Calculated properties

rev-vdW-DF2 gives AlH(MeCp) adsorbed on Al/Sc-terminated Al3Sc(111) a shortest bond from adsorbate Al to surface Sc of 2.73 Å, a shortest bond from adsorbate Al to surface Al of 2.77 Å, a shortest bond from adsorbate H to surface Sc of 1.98 Å, a longest Al-C bond length within the adsorbate of 2.34 Å, a longest C-C bond length within the adsorbate of 1.50 Å and a Al-H bond length within the adsorbate of 1.71 Å.